{"compound": "Ru diffusion along the Σ3 (112)[1-10] symmetric tilt grain boundary in fcc Rh", "method": "RPBE", "remark": "the same calculation in r2SCAN missed its lab check; not relaxed in its magnetic state", "activation energy in the easiest direction minus the bulk's [eV]": -1.23, "activation energy in the easiest direction minus the bulk's, plus the segregation energy [eV]": -1.25}
{"compound": "amorphous InGaZnO4 of low density (5.24 g/cm³)", "system": "O atom (bonded to 1 In and 2 Ga; 3.01 Å from the defect) at an O vacancy holding one H (charge -1; as H on metal; the missing O was bonded to 2 In and 1 Zn; nearest metals In at 1.5 Å, In at 1.8 Å, Zn at 2.1 Å, Ga at 3.3 Å and Zn at 3.5 Å)", "method": "HSE06 on r2SCAN geometries", "remark": "such values missed their lab check; a learned potential made the glass; it may ionize in a larger cell; metals trap two of the electrons, and in HSE06 such forms are almost never as stable as charge +1", "quadrupole coupling C_Q of ¹⁷O [MHz]": 4.91}
{"compound": "NiSi", "space_group": "Pnma", "system": "added Ge atom, having taken the site of one Si, which it pushed off", "method": "r2SCAN", "Bader charge of Ge [e]": 0.23, "magnetic moment of Ge [μB]": 0, "relaxation volume [Å³]": 21.7, "shortest Ge-Ni distance [Å]": 2.19, "shortest Ge-Si distance [Å]": 2.56}
{"compound": "gas-phase dissociative ionization e⁻ + SiCl2(thf) → SiCl2 + THF⁺ + 2 e⁻", "system": "thf: tetrahydrofuran", "method": "CCSD(T)//ωB97X-D3(BJ)", "remark": "not checked against measurements", "thermochemical threshold energy at 0 K [eV]": 10.22}
{"compound": "HfZrO4 (HZO)", "space_group": "Pc", "system": "Al replacing Hf adjacent to W replacing Hf (Al_{Hf}–W_{Hf}), polar orthorhombic phase, Hf and Zr in alternate (001) planes, charge -2, spin 3/2, about C1 symmetry, nucleus: Zr with 7 O at 2.04 to 2.24 Å, 3.39 Å from the atom with the most spin", "method": "PBEsol on HSE06 geometries", "remark": "not checked against measurements", "quadrupole coupling eQVzz/h of ⁹¹Zr [MHz]": 16.5}
{"compound": "hafnon (hafnium silicate)", "system": "Zr replacing Si (Zr_{Si})", "method": "r2SCAN with HSE06 band edges", "remark": "less sure for a partly filled d or f shell; an unsure finite-size correction; the carriers may be the host's own; a charge may not be stable; the host's gap may be too narrow", "transition level above valence band (-2/-4) [eV]": 6.94, "transition level below conduction band (-2/-4) [eV]": 0.30}
{"compound": "4H-silicon carbide", "space_group": "P63mc", "system": "Bi replacing C (Bi_{C}), 4H polytype, hexagonal (h) C site, charge +1", "method": "HSE06 (partly with r2SCAN force constants) + T-matrix", "remark": "not checked against measurements; the defect's scattering is probably a little low; a charged defect's resonance can depend on the cell's size; from a small supercell, whose images affect the defect strongly", "lowest resonant phonon-scattering frequency (sharp or broad, from the scattering phase shifts) [THz]": 3.1}
{"compound": "OH adsorbed on hydroxylated α-Al2O3(0001), with 5.1 terminal OH and 5.1 bridging OH per nm²", "system": "coverage 0.73 per nm², intact", "method": "HSE06-D3//r2SCAN+rVV10", "remark": "not checked against measurements; the gap nearly closes, so it's sensitive to the cell and method; at best metastable, as a reacted form is lower in r2SCAN+rVV10; a bond of the surface opens", "adsorption energy (negative if bound) [eV]": -0.86}
{"compound": "Ta (tantalum)", "space_group": "Im-3m", "system": "diffusion of Ta-site Ge via Ta vacancies, path: the lowest for long-range travel", "method": "PBEsol", "remark": "this method missed its lab check", "migration volume (positive if pressure raises the barrier) [Å³]": 0.4, "slope of the migration barrier with tensile biaxial strain in the (110) plane (minimum over orientations) [meV/%]": -56, "slope of the migration barrier with tensile biaxial strain in the (110) plane (maximum over orientations) [meV/%]": 50, "slope of the migration barrier with tensile strain under uniaxial stress along [100] (minimum over orientations) [meV/%]": -3, "slope of the migration barrier with tensile strain under uniaxial stress along [100] (maximum over orientations) [meV/%]": 2}
{"compound": "nitrogen incorporated in place of oxygen in an amorphous In-Ga-O network (In-to-Ga ratio of 1 to 5)", "system": "mean over sites", "method": "HSE06", "remark": "a learned potential made the glass; not checked against measurements, and a related check on crystals missed; a single hole may be bound too weakly", "effective correlation energy U [eV]": 0.15}
{"compound": "single-layer α-In2Se3-structured Al2S2Se with atomic planes S/Al/Se/Al/S from the bottom up", "system": "relaxed from a polar start, fourfold metal below and sixfold above", "method": "PBEsol with spin-orbit coupling", "remark": "not checked against measurements; another form is lower than the polar one", "computed band gap [eV]": 1.21}
{"compound": "ferroelectric orthorhombic hafnia", "system": "Si replacing Hf adjacent to a missing O atom (Si_{Hf}–v_{O}), charge -3, spin 1/2, on the O site with 3 Hf at a mean 2.10 Å, about C1 symmetry, nucleus: O with 1 Si at 1.79 Å and 2 Hf at 2.08 to 2.11 Å, 1.79 Å from the atom with the most spin", "method": "DD-PBE0 on HSE06 geometries", "remark": "the electron may be partly the host's own", "isotropic ¹⁷O hyperfine coupling a [MHz]": -25.8, "axial ¹⁷O hyperfine coupling b (A∥ = a + 2b) [MHz]": -3.51, "quadrupole coupling eQVzz/h of ¹⁷O [MHz]": -3.16, "net spin on the atom (in its Voronoi cell) [electrons]": 0.025}
{"compound": "the gas-phase ligand exchange AlF3 + BBr3 → AlBrF2 + BBr2F", "method": "ωB97M-V//ωB97X-D3(BJ)", "remark": "not checked against measurements", "transition-state enthalpy at 298 K (relative to the separated reactants, singlet path, step 2 of 2) [kJ/mol]": -76.2}
{"compound": "amorphous oxide with a metal composition of In:Ga:Zn = 3:1:2", "system": "O atom (bonded to 2 In and 2 Zn; 3.29 Å from the defect) at an O vacancy (charge 0; the missing O was bonded to 3 In and 1 Ga; nearest metals In at 1.9 Å, In at 2.1 Å, In at 2.3 Å, Ga at 2.9 Å and Zn at 3.3 Å)", "method": "r2SCAN", "remark": "not checked against measurements; a learned potential made the glass; with the core hole its sign may differ", "initial-state O 1s binding-energy shift (relative to its element's mean in the defect-free film) [eV]": -0.08, "initial-state O 1s binding-energy shift (relative to the same atom without the defect) [eV]": -0.03}
{"compound": "amorphous In-Ga-Zn oxide (In:Ga:Zn = 1:1:2)", "system": "In atom (bonded to 5 O; 3.07 Å from the defect) at an O vacancy with one H 2.1 Å away (charge -1; as H on metal; the missing O was bonded to 2 Ga and 1 Zn; the metals nearest to the vacant site are Ga at 1.4 Å, Ga at 1.4 Å, Zn at 2.1 Å, In at 3.1 Å and Zn at 3.1 Å)", "method": "LAK on r2SCAN geometries", "remark": "such values missed their lab check, which had only other elements; a learned potential made the glass; metals trap two of the electrons, and in HSE06 such forms are almost never as stable as charge +1", "quadrupole coupling C_Q of ¹¹⁵In [MHz]": -318}
{"compound": "amorphous oxide with a metal composition of In:Ga:Zn = 1:4:1", "system": "O atom (neighbours Ga at 1.85 Å (which has 4 O), Ga at 1.90 Å (5 O), In at 2.12 Å (6 O); 3.77 Å from the defect) at an O vacancy (charge +2; the missing O was bonded to 2 Ga and 1 Zn; nearest metals Zn at 2.0 Å, Ga at 2.4 Å, Ga at 3.0 Å, Zn at 3.5 Å and In at 3.6 Å)", "method": "HSE06 ΔSCF on r2SCAN geometries", "remark": "not checked against measurements; a learned potential made the glass; without the cell's charged background, about 0.2 eV higher per unit of positive charge", "core-level O 1s binding-energy shift (relative to its element's mean in the defect-free film) [eV]": -0.48}
{"compound": "rhombohedral Bi2Se3", "space_group": "R-3m", "system": "interstitial P, with the pure elements as reservoirs", "method": "HSE06", "remark": "a lower state may be missing; not checked against measurements", "formation energy with Fermi level in mid gap [eV]": 1.28, "most stable charge with Fermi level in mid gap [e]": 3, "formation energy with Fermi level at valence band top (charge +3) [eV]": 0.02, "formation energy with Fermi level at valence band top (charge -1) [eV]": 3.00}
{"compound": "WOCl4 + HBr → WOBrCl3 + HCl (gas-phase protonolysis)", "method": "ωB97M-V//ωB97X-D3(BJ)", "Eckart tunneling factor at the highest transition state (100 °C)": 1.1, "Eckart tunneling factor at the highest transition state (200 °C)": 1, "Eckart tunneling factor at the highest transition state (300 °C)": 1, "Eckart tunneling factor at the highest transition state (400 °C)": 1}
{"compound": "SiO2 on Si(001)", "system": "added S atom (bonded to 1 Si at 2.00 Å; 2.7 Å into the amorphous SiO2 from the interface) at a Si dangling bond (backed by three O) with added S (charge -1; 2.9 Å into the amorphous SiO2 from the interface) in a stack", "method": "HSE06", "remark": "one small model of the interface", "intrinsic-atomic-orbital (IAO) charge of S (ground state) [e]": -0.72}
{"compound": "hexagonal lanthana", "space_group": "P-3m1", "system": "Y replacing La adjacent to a missing O atom (Y_{La}–v_{O}), in its lowest form at each charge", "method": "r2SCAN", "remark": "not checked against measurements", "relaxation volume (charge +1, Fermi level at the valence band top) [Å³]": -2.1, "relaxation volume (charge +1, Fermi level at the conduction band bottom) [Å³]": -1.8}
{"compound": "gaseous Co(CO)2(NO)(thf)", "system": "name: dicarbonyl(nitrosyl)(tetrahydrofuran)cobalt", "method": "ωB97M-V//ωB97X-D3(BJ)", "remark": "not checked against measurements; spin-contaminated", "vertical ionization energy [eV]": 7.10, "adiabatic ionization energy [eV]": 6.39, "adiabatic electron affinity (the anion is in loosely held pieces) [eV]": 1.13, "anion vertical detachment energy (the anion is in loosely held pieces) [eV]": 2.18}
{"compound": "amorphous oxide with a metal composition of In:Ga:Zn = 5:1:6", "system": "O atom (bonded to 3 In and 1 Zn; 3.60 Å from the defect) at an O vacancy holding one H (charge +1; as H on metal; the missing O was bonded to 2 In and 2 Zn; nearest metals In at 1.8 Å, In at 2.1 Å, Zn at 2.4 Å, Zn at 2.7 Å and Zn at 2.9 Å)", "method": "HSE06 on r2SCAN geometries", "remark": "such values missed their lab check; a learned potential made the glass; includes a lasting rearrangement of the glass", "quadrupole coupling C_Q of ¹⁷O [MHz]": -2.07}
{"compound": "AlN (aluminum nitride)", "system": "Hf replacing Al adjacent to Zn replacing Al (Hf_{Al}–Zn_{Al}), charge +1, spin 1/2, about Cs symmetry, nucleus: Zn with 4 N at 1.96 to 2.19 Å, part of the defect, 2.19 Å from the atom with the most spin", "method": "r2SCAN on HSE06 geometries", "remark": "the isotropic part lacks core polarization", "isotropic ⁶⁷Zn hyperfine coupling a [MHz]": -47.5, "axial ⁶⁷Zn hyperfine coupling b (A∥ = a + 2b) [MHz]": 9.35}
{"compound": "gaseous GeMe2(CF3)", "system": "name: dimethyl(trifluoromethyl)germanium", "method": "G0W0@ωB97X-D3(BJ)//ωB97X-D3(BJ)", "remark": "not checked against measurements", "binding energy of occupied level 25 (counted from the highest, with levels of like energy grouped) [eV]": 37.6, "binding energy of occupied level 26 (counted from the highest, with levels of like energy grouped) [eV]": 40.0}
{"compound": "hydroxylated α-cristobalite SiO2(101) (single silanols, 4.9 OH/nm²)", "system": "band of the Si-O stretch of O bonded to Mo and Si (mixed with the rock of CH3 bonded to N; one mode per cell) at the reacting site after the step O-H* + Mo(NtBu)2(NMe2)2 → O-Mo(NtBu)2(NMe2)* + HNMe2, 1.6 nm² cell", "method": "PBEsol", "remark": "not checked against measurements; the product may have lower forms; rough, from few k-points", "infrared intensity (per cell, summed over both in-plane directions) [km/mol]": 170}
{"compound": "Zn_Hf near the a-HfO2/a-In3GaZn2O8 interface", "system": "0.9 Å into the amorphous HfO2 from interface 2, at a site bonded to 8 O", "method": "TASK", "remark": "one site in one model; includes a wider rearrangement of the stack; involves a charge at which the stack's own anions bond to each other; not converged with the cell's size; the same calculation in HSE06 missed its lab check", "effective correlation energy U (charge +1) [eV]": 0.08}
{"compound": "(100) face of silicon, 2×1 reconstructed and covered with one hydrogen per dimer atom, after gaining 0.8 HF units per square nanometer", "system": "recoil ejection of H from the surface, kick along the outward normal to the H atom, which has 1 H-Si bond to the surface and lies 0.01 Å below the highest atom, 1.18 nm² cell at 0 K", "method": "r2SCAN", "remark": "Bader's method divides the host's own bonds unreliably", "mean Bader charge of the Si bonded to it (before the kick) [e]": 0.58}
{"compound": "O-adsorbed Ir(100) (θ = 27.2 O/nm², initially adsorbate-free surface)", "system": "1.18 nm² cell", "method": "r2SCAN+rVV10", "remark": "a rebuilt layer, which a real surface needn't reach", "mean Bader charge before the modification (lifted surface Ir bonded to 4 O of the added atoms) [e]": -0.06, "mean Bader charge after the modification (lifted surface Ir bonded to 4 O of the added atoms) [e]": 1.47, "mean length of the intact back bonds to Ir before the modification (lifted surface Ir bonded to 4 O of the added atoms) [Å]": 2.711, "mean length of the intact back bonds to Ir after the modification (lifted surface Ir bonded to 4 O of the added atoms) [Å]": 2.687}
{"compound": "adsorbate-free Al(111) surface", "system": "ordered monolayer of the phosphonic acid C8H19O3P (R-PO(OH)2 → RPO3H* + ½ H2, R = octyl), 4.15 molecules per nm², 2 per cell", "method": "rev-vdW-DF2", "remark": "this kind of calculation missed its lab check; such tilts were far too large", "mean tilt of the tails from the surface normal [degrees]": 41.5}
{"compound": "Si3Ge (P-4m2) with Bi on 0.521% of the Si sites (1.9×10²⁰ cm⁻³)", "system": "ordered alloy, periodic array of neutral dopants, site beside 2 Si and 2 Ge, at the undoped r2SCAN lattice, site symmetry mm2, no spin-orbit coupling", "method": "LAK on r2SCAN geometries", "remark": "the same calculation in HSE06 missed its lab check; another form is close in energy, and other methods may prefer it; the sampled k-points may miss some valleys", "Fermi level above the valence band edge [eV]": 1.099, "optical effective mass of the electrons [m_e]": 0.482, "unscreened plasma energy [eV]": 0.734}
{"compound": "nitrided SiO2 on the polar faces of 4H-SiC", "system": "O atom (bonded to 1 H at 0.97 Å and 2 Si at 1.77 to 1.80 Å; bonded to the added H; 0.9 Å into the amorphous SiO2 from the interface at the Si face (0001) of 4H-SiC) at interstitial H (charge +1; 1.4 Å into the amorphous SiO2 from the interface at the Si face (0001) of 4H-SiC) in a stack", "method": "r2SCAN ΔSCF on HSE06 geometries", "remark": "atoms' shifts narrowly missed their lab check; one small model of the interface", "core-level O 1s binding-energy shift (relative to the mean line inside the amorphous SiO2 without the defect) [eV]": 2.77}
{"compound": "Si dangling bond (backed by three C) with added OH near the interface of Al2O3 on 4H-SiC(0001)", "system": "0.9 Å into the 4H-SiC from interface 1, the Si face, (0001), of 4H-SiC against Al2O3", "method": "r2SCAN", "remark": "one site in one model; the site was built around H, so may be tight; a lower structure may be missing; its depth differs with its charge; not checked against measurements", "binding energy (positive if bound) relative to a free OH radical (charge 0 before and after) [eV]": 5.90, "binding energy (positive if bound) relative to a free OH radical (Fermi level at the VBM of 4H-SiC) [eV]": 4.77, "binding energy (positive if bound) relative to a free OH radical (Fermi level at mid-gap of 4H-SiC) [eV]": 5.90, "binding energy (positive if bound) relative to a free OH radical (Fermi level at the CBM of 4H-SiC) [eV]": 5.43}